Within HSE06 ΔSCF on r2SCAN+rVV10 geometries, a C atom (bonded to 3 H and C; one of 3 alike) of intact adsorbed AlEt3 on OH/H-terminated Si(100)-(2×1) (one of each per dimer, all OH on the same side of the dimer row) (coverage = 0.85/nm2) (remark: not checked against measurements) is found to have a C 1s core-level shift with respect to C bound to 3 H and one C in gas-phase triethylaluminum of -1.76 eV.